bare Mo(110), band of the bend of CH bonded to two C and two Mo (mixed with the C-C stretch of CH bonded to two C and two Mo; the 3rd highest in wavenumber of 7 such; 2 modes per cell) at the reacting site before the step C5H5* + H* → CpH (earlier: CpH dissociates at a bond to H), 1.1 nm² cell by r²SCAN+rVV10 (remark: such values missed their lab check in r2SCAN+rVV10) => harmonic wavenumber of the lowest mode in the band 1223 cm-1, harmonic frequency ω of the band's highest-frequency mode 1247 cm-1
Ga vacancy near the SiO2/GaN(1-100) interface, 6.3 Å inside the GaN layer from interface no. 1, 4-fold N coordination by HSE06 (remark: one site in one model; a metastable level; the defect moves or rebonds away from this site; a broken-symmetry spin state; this method missed its lab check) => +2/+1 CTL relative to the GaN VBM 0.97 eV, E_CBM(GaN) − ε(+2/+1) 2.24 eV, thermodynamic charge-state transition energy (+2/+1) measured from the valence band top of amorphous SiO2 1.86 eV, E_CBM(a-SiO2) − ε(+2/+1) 5.61 eV
otherwise clean Si(001)-2×1 with rebonded SB steps, reaction PH2* → PH* + H* (decomposition of an adsorbed fragment; the group's H moves to a surface Si atom that is three or more bonds from its site, and its P atom bonds to a surface Si atom that is bonded to its site) at two neighbouring rebonded atoms at a step's foot (Si-PH2 and Si-H), 4.73 nm² cell by RPBE//r²SCAN+rVV10 (remark: not checked against measurements; a bare dimer is flat rather than buckled in some state; its electronic state is in doubt; the steps were kept buckled, though a level form with spins is lower in some methods) => ΔE to the best-site product found -0.14 eV
(100) LiF, ligand transfer F* + SnCl4 → Cl* + SnFCl3, which hands Cl to a top Li atom (originally bonded to 5 F), 1.18 nm^2 surface supercell by ωB97M-V//r²SCAN+rVV10 (remark: not checked against measurements) => adsorption energy before reaction (negative if bound) -0.49 eV, E_rxn, isolated reactants to isolated products 0.61 eV
amorphous Ga-Zn oxide (Ga:Zn = 1:5), O atom (of those within 4 Å) whose 1s level changes most at an O vacancy (charge +2) by r²SCAN with a full core hole (remark: such values missed their lab check; a learned potential made the glass; some sites include a lasting rearrangement of the glass) => mean change in the first moment of the O K-edge absorption spectrum of each atom on introducing the defect, over the 3 O atoms bonded to 3 Zn 0.04 eV, mean change in the first moment of the O K-edge absorption spectrum of each atom on introducing the defect, over the 7 O atoms bonded to 4 Zn 0.01 eV
the gas-phase insertion HfCl4 + SiHCl → Hf(SiHCl2)Cl3 by PW6B95-D3(BJ)//ωB97X-D3(BJ) (remark: the same calculation in ωB97M-V missed its lab check on transition metals' reaction enthalpies; the bond is only partly broken in the product) => heat of reaction ΔH at 298 K -93.1 kJ mol⁻¹
monoclinic hafnium dioxide (P21/c), P atom occupying an O lattice site (P_O), threefold-coordinated O site, -1 charge state, off-center P, free-carrier scattering neglected, defect concentration 1×10²⁰ cm⁻³, directionally averaged by PBEsol (partly with r²SCAN force constants) + T-matrix and Boltzmann transport (remark: the same calculation in r2SCAN missed its lab check on dopants that give free carriers; the defect's scattering is probably a little low; the host's anharmonic force constants fit less well than usual) => lattice thermal conductivity κL at 300 K including only the force-constant perturbation of the defect 10.2 W m⁻¹ K⁻¹
Si–N bond cleavage by F⁻ in the silicon nitride cluster model SiF3-N(SiH3)2 in aqueous solution, no additional explicit H2O molecules, 1 mol/L etchant, associative route by ωB97M-V/SMD//B3LYP-D4 (remark: this method missed its lab check; with so few waters the separated reactants lie too high, so the etchant seems too reactive) => G_rel of the reactant complex (RC) at 25 °C, with the infinitely separated reactants set to zero 18.5 kJ mol⁻¹, free energy of the Si–F bond-forming transition state TS1 relative to the isolated reactants at 25 °C 22.1 kJ mol⁻¹, free energy of the adduct intermediate relative to the isolated reactants at 25 °C -116.8 kJ mol⁻¹, Gibbs energy ΔG of the post-reactive complex relative to the reactants at infinite separation (25 °C) 48.4 kJ mol⁻¹
reaction HfCp2Cl2* + H* → HfCpCl2* + CpH* on Hf/N-terminated HfN(100) by RPBE//rev-vdW-DF2 (remark: this method puts whole depositions too far uphill) => reaction energy with each species adsorbed separately 0.09 eV
a-InGaO (In:Ga = 1:2), Ga atom (bonded to 4 O and 1 H; to 5 O without the defect; 1.79 Å from the defect) at an O vacancy holding one H (charge -1; as H on metal; the missing O was bonded to 1 In and 3 Ga; nearest metals Ga at 1.4 Å, Ga at 2.0 Å, Ga at 2.3 Å, In at 3.1 Å and Ga at 3.3 Å) by r2SCAN (remark: not checked against measurements; a learned potential made the glass; metals trap two of the electrons, and in HSE06 such forms are almost never as stable as charge +1; without the cell's charged background, about 0.2 eV higher per unit of positive charge; with the core hole its sign may differ) => initial-state Ga 1s core-level binding energy shift relative to the Ga average in the defect-free film -0.07 eV, defect-induced initial-state shift in the Ga 1s binding energy of the same atom 0.23 eV
galena (lead sulphide), Si in an interstitial position (Si_i) by r²SCAN+rVV10 => nearest-neighbour distance dNN of Si (neighbour: S), charge +4 2.13 Å, nearest-neighbour distance dNN of Si (neighbour: S), charge +2 2.14 Å
aqueous Si-N bond scission in Si(NH2)2(OH)-N(SiH3)2 (a cluster representing silicon nitride) by H3PO4 in the presence of H3O⁺, associative mechanism, 3 additional explicit waters, preformed etchant complex at 1 mol/L by r²SCAN-D4/SMD//B3LYP-D4 (remark: this method missed its lab check; the change with temperature is unreliable; probably overstates the barrier, as another protonated group would leave first; ωB97M-V's Si-N barriers are far below those from measured etch rates) => decadic logarithm of the Eyring–Polanyi rate per bond in s⁻¹ at 80 °C with the pre-formed etchant complex at 1 mol dm⁻³ 7.5, decadic logarithm of the Eyring–Polanyi rate per bond in s⁻¹ at 160 °C with the pre-formed etchant complex at 1 mol dm⁻³ 8.4
a-Si3N4 with NH2 and NH surface densities of 4.3 and 4.3 nm⁻², band of the wag of NH2 bonded to Si (one mode per cell) at the reacting site before the step N-H* + HfCl4 → N-HfCl3* + HCl, supercell cross-section 1.2 nm² by PBEsol (remark: such values missed their lab check in r2SCAN+rVV10; one small patch, and a learned potential made the glass) => harmonic normal-mode frequency 665 cm-1
orthorhombic antimony(III) selenide, Ca atom occupying a Sb lattice site (Ca_Sb), 4c Wyckoff site, 6 Se neighbors, mean distance 2.95 Å by DD-RSH-CAM => nearest-neighbour distance dNN of Ca (neighbour: Se), charge +1 2.93 Å, distance of the Ca atom from the lattice site, charge +1 0.68 Å, nearest-neighbour distance dNN of Ca (neighbour: Se), charge -1 2.92 Å, distance of the Ca atom from the lattice site, charge -1 0.32 Å
gaseous borazine by binary-encounter-Bethe (BEB) theory on G0W0 levels//ωB97X-D3(BJ) (remark: this method missed its lab check) => maximum total electron-impact ionization cross section 13.2 Å²
HfSi2 (Cmcm), C49 structure, axes c < a < b, in shear on (100) along [001], other stresses relaxed by r2SCAN => ρv² of the slowest elastic wave under 7% shear strain 67.2 GPa, ρv² of the slowest elastic wave under 10.5% shear strain 57.6 GPa